Calculated properties

YPd2ZnGa2 (P-3m1) was studied in r2SCAN, where its 4d-projected local density of states at the Fermi level per eV per yttrium atom equals 0.62, its 4d-projected local density of states at the Fermi level per eV per palladium atom equals 0.21, its 3d-projected local density of states at the Fermi level per eV per zinc atom equals 0.010, its 4s-projected local density of states at the Fermi level per eV per gallium atom equals 0.037 and its 4p-projected local density of states at the Fermi level per eV per gallium atom equals 0.47.
Sc3VO6 (R-3) was studied in r²SCAN+U, where its electron effective mass equals 22.00 m₀.